Simulation summary

Crystal  Symmetry  Functional  Result
Sr2Pt6SnSi  C2/m, No. 12  r2SCAN meta-GGA  strontium electric field gradient (Vzz) 2.02 ×10²¹ V/m²; Sr-site field-gradient asymmetry parameter 0.62; magnitude of the Sr quadrupole coupling constant 14.9 MHz; highest NQR transition frequency for Sr 2.40 MHz; tin electric field gradient (Vzz) -19.1 ×10²¹ V/m²; Sn-site field-gradient asymmetry parameter 0.13
Rb2Hg2PdBr8  C2/m, No. 12  HSE06 hybrid DFT  calculated energy gap 2.76 eV
RbCaCeCl6  P-31c, No. 163  r2SCAN+U  net magnetization 0.11 Bohr magnetons per atom
CsAgP2O6  P2_1/c, No. 14  r2SCAN meta-GGA  formation enthalpy -2.08 eV/atom
LiPb(CO3)2  R-3  HSE06 hybrid DFT  largest absolute integrated magnetization in any Pb atomic sphere 0.17 Bohr magnetons
C13H22N2O  P-1, No. 2  r2SCAN+rVV10  volume 7.6 Å³ per atom
ScZr3Zn4  P4/mmm, No. 123  r2SCAN meta-GGA  bulk modulus B 105 GPa
Ba7Ru4O15Br2  R-3m  r2SCAN meta-GGA  spectral width of the hyperbolic regime 0.30 eV; average interband ε₂ between 800 and 2500 nm 1.7
Ti2Se3  C2/m, No. 12  HSE06 hybrid DFT  largest absolute integrated magnetization in any Ti atomic sphere 0.81 Bohr magnetons
C12H18Cl3NO2Si2Ti  P-1, No. 2  r2SCAN+rVV10  shortest H–C distance 1.08 Å; shortest C–O distance 1.35 Å; dNN(C–C) 1.36 Å; shortest N–Si distance 1.77 Å; shortest N–Ti distance 1.84 Å; shortest Ti–Cl distance 2.21 Å
SrMn3(AsO4)3  Imma, No. 74  HSE06 hybrid DFT  calculated energy gap 1.69 eV
Sc2RhPt  P4/mmm  r2SCAN meta-GGA  formation enthalpy -1.18 eV/atom
Na3Tl3VCl8  R-3m, No. 166  r2SCAN+U+rVV10  shortest V–Cl distance 2.54 Å; shortest Na–Cl distance 2.76 Å; shortest Tl–Cl distance 3.15 Å
LaZn3P3  Pnma, No. 62  r2SCAN meta-GGA  electron DOS mass mde 0.57 m_e; effective conduction band density of states (300 K) 1.1e+19 cm^-3; energy offset of the second conduction band from the first 0.00 eV; effective mass of a hole (m*h) 0.64 m_e; density of states effective mass of holes 0.76 m_e; effective density of states in the valence band at 300 K 1.7e+19 cm^-3
Mg3CrBr8  C2/m, No. 12  r2SCAN+U+rVV10  mean atomic spin moment of chromium including its induced spin density 4 Bohr magnetons
Pd6Cu2In  C2/m, No. 12  r2SCAN meta-GGA  mean Pd Bader volume 15.8 Å³; mean Cu Bader volume 11.7 Å³; mean In Bader volume 14.4 Å³
Fe2Ti3V(PO4)6  P1, No. 1  r2SCAN+U  elastic modulus c45 -1.0 GPa; elastic modulus c46 -1.5 GPa; elastic modulus c56 1.0 GPa
Hf3Ti3GaSb2  P-62m, No. 189  r2SCAN meta-GGA  σ_abs/V for a small spherical nanoparticle in water at λ = 400–700 nm 15 μm²/μm³; σ_abs/V for a small spherical nanoparticle in water at λ = 700–1350 nm 4.4 μm²/μm³
Sr3Fe2GeO9  P-3m1  r2SCAN+U  Im ε_inter at ħω = 3 eV 7.0; Im ε_inter at ħω = 5 eV 0.77
Tl2Mg(SeO3)2  R-3m, No. 166  r2SCAN meta-GGA  selenium electric field gradient (Vzz) -32.3 ×10²¹ V/m²; Se-site field-gradient asymmetry parameter 0.00; oxygen electric field gradient (Vzz) 13.7 ×10²¹ V/m²; O-site field-gradient asymmetry parameter 0.01; magnitude of the O quadrupole coupling constant 8.45 MHz; highest NQR transition frequency for O 2.54 MHz
La2Cu7Al  P-4m2, No. 115  r2SCAN meta-GGA  CIE L* 82; CIELAB a* 4; color parameter b* 7; colour coordinate C* (CIELAB) 7
BaPo(BO3)2  R-3, No. 148  r2SCAN meta-GGA  formation enthalpy -2.34 eV/atom
TaWMn4  P-3m1, No. 164  r2SCAN meta-GGA  calculated band-gap energy (incl. SOC) 0.00 eV
LiGa(SO4)2  C2/m, No. 12  r2SCAN + SOC  valence-band spin-splitting energy 0.00 meV; linear-in-k valence-band spin-splitting parameter 0.00 eV Å; conduction-band spin splitting 0.00 meV; conduction-band spin-splitting coefficient α 0.00 eV Å
Ba6As3Br2Cl  P-3m1, No. 164  r2SCAN+rVV10  electron occupation of the 4p subshell per bromine atom 5.8; occupied Br 4p band centre relative to the VBM -4.19 eV; electron occupation of the 3p subshell per chlorine atom 5.8; occupied Cl 3p band centre relative to the VBM -4.62 eV
LaZnAl  Pnma, No. 62  r2SCAN meta-GGA  R(450 nm) 62 %; R(550 nm) 58 %; R(633 nm) 57 %; R(650 nm) 57 %
MgInBi  Pnma  r2SCAN+rVV10  σ_abs/V for a small spherical nanoparticle in water at λ = 400–700 nm 11 μm²/μm³; σ_abs/V for a small spherical nanoparticle in water at λ = 700–1350 nm 2.9 μm²/μm³
Na2AcNpCl8  P2/m, No. 10  r2SCAN+rVV10  spontaneous magnetization 0.15 T
HfNi2Pt  P4/mmm, No. 123  r2SCAN meta-GGA  DOS at EF 0.18 per eV per atom
BaLaO2Cl  P4mm, No. 99  r2SCAN+rVV10  volume 25.3 Å³ per atom
AgHfGeO5  C2/c  r2SCAN meta-GGA  highest spin moment in any atom-centred sphere 0.43 Bohr magnetons
Y3PtCu3  Imm2, No. 44  r2SCAN meta-GGA  formation enthalpy -0.50 eV/atom